DFT results

SiCl2CH3 on (010)-oriented NiSi with a mixed Ni/Si terminating layer (crystal axes chosen so that b < a < c)
functional: rev-vdW-DF2
shortest Si(adsorbate)–Si(surface) bond length: 2.35 Å
shortest Cl–Ni bond length between adsorbate and surface: 2.53 Å
C-H bond length of the adsorbed species: 1.10 Å
C-Si bond length of the adsorbed species: 1.86 Å
longest Si–Cl bond in the adsorbed species: 2.14 Å